Calculated properties

Ga6AlInP8 (Pm), -1.6% uniaxial strain along [010] / CHGNet 0.3.0+D3(BJ) (machine-learned potential) / cell volume per atom 21 A^3/atom
PbSiC2 (P63mc) / r2SCAN / cell volume per atom 14 A^3/atom